DFT results

Si(111) with a monolayer of H (one on each outermost Si atom), etch step (*Si)GeH2Cl + HCl(g) → *SiH + GeH2Cl2(g) (HCl breaking the last Ge-Si back bond), 1.15 nm² supercell; r2SCAN+rVV10 (remark: not checked against measurements); E_ads of the reactant (negative if bound): -0.26 eV; energy of the separated products relative to the separated reactants: -0.17 eV; relative energy of the adsorbed product state (separated reactants = 0): -0.39 eV; energy required to desorb the volatile reaction product: 0.22 eV
α-cristobalite SiO2(101) with 4.9 single silanols per nm², reaction O-H* + SiH2I2 → O-SiHI2* + H2 (first ligand exchange), 1.63 nm² cell; HSE06-D3(BJ)//r2SCAN+rVV10 with a ωB97M-V cluster correction (remark: not checked against measurements); E_ads before reaction (negative = bound): -0.71 eV; energy of the separated products relative to the separated reactants: -1.37 eV; relative energy of the adsorbed product state before desorption (separated reactants = 0): -1.44 eV; energy cost of releasing the product molecule from the surface into the gas phase: 0.07 eV